Crystal, Functional, Remark, "Bond strength (BDE, 0 K) [eV]"
gas-phase dissociation Mo(iPrCp)H → Mo(iPrCp) + H, r2SCAN-D4//ωB97X-D3(BJ), not checked against measurements; a ground state's spin is unsure, 3.03
gas-phase dissociation CrO2H(OiPr) → Cr(O)H(OiPr) + O, PBE0-D3(BJ)//ωB97X-D3(BJ), not checked against measurements; the double hybrid and the other functionals disagree, 4.36
reaction Si(CF3)F(g) → Si(CF3)(g) + F(g), PBE0-D3(BJ)//ωB97X-D3(BJ), not checked against measurements, 6.04
gas-phase dissociation InMe2(AsH3) → InMe2 + AsH3, CCSD(T)//ωB97X-D3(BJ), not checked against measurements, 0.17
Ni(CO)2 + NH3 dissociation channel of the isolated Ni(CO)2(NH3) molecule, ωB97M-V//ωB97X-D3(BJ), not checked against measurements, 0.88
gas-phase dissociation SiH2(OMe) → SiH2 + OCH3, r2SCAN-D4//ωB97X-D3(BJ), not checked against measurements, 3.83
the gas-phase dissociation SiCl2(NMe2)2 → SiCl(NMe2)2 + Cl, B2GP-PLYP-D3(BJ)//ωB97X-D3(BJ), not checked against measurements, 4.87
gas-phase dissociation AlMe2(OMe) → AlMe2 + OCH3, ωB97M-V//ωB97X-D3(BJ), not checked against measurements, 5.04
the gas-phase dissociation LaCl3 → LaCl2 + Cl, r2SCAN-D4//ωB97X-D3(BJ), not checked against measurements, 5.26
reaction AlHF2(g) → AlF2(g) + H(g), PBE0-D3(BJ)//ωB97X-D3(BJ), not checked against measurements, 3.43
gas-phase dissociation CoCp(NH3) → CoCp + NH3, B2GP-PLYP-D3(BJ)//ωB97X-D3(BJ), not checked against measurements, 1.39
the gas-phase dissociation TiF4(NMe3) → TiF4 + NMe3, r2SCAN-D4//ωB97X-D3(BJ), not checked against measurements, 0.96